Computed values

HSE06 gives interstitial C near the interface of SiO2 on the polar faces of 4H-SiC (model 3) (1.9 Å into the 4H-SiC from interface 1, the Si face, (0001), of 4H-SiC against SiO2, bonded to 1 C + 2 Si at charge +2, bonded to 4 Si at charge -2) (remark: one site in one model; the defect moves or rebonds away from this site; its depth differs with its charge; this method missed its lab check) a (0/-1) charge transition level above the a-SiO₂ VBM of 4.54 eV, a thermodynamic transition level (0/-1), energy below the conduction band minimum of amorphous SiO₂ of 2.93 eV, a Fermi level above the 4H-SiC VBM at which charge states -1 and -2 have equal formation energy of 2.97 eV, a thermodynamic charge-transition level ε(-1/-2) below the conduction-band minimum of 4H-SiC of 0.16 eV, a (-1/-2) charge transition level above the a-SiO₂ VBM of 5.44 eV and a thermodynamic transition level (-1/-2), energy below the conduction band minimum of amorphous SiO₂ of 2.03 eV.